Computed values

The band of the bend of OH bonded to Si (the lower in wavenumber of 2 such; 4 modes per cell) at the reacting site before the step O-H* + SiMe3Cl → O-SiMe3* + HCl on amorphous SiO₂ with 4.1 OH/nm² (cell area 1.5 nm²) was studied in DFT-PBEsol (remark: not checked against measurements; one small patch, and a learned potential made the glass; rough, from few k-points), where its IR intensity per cell summed over both in-plane directions equals 1000 km/mol.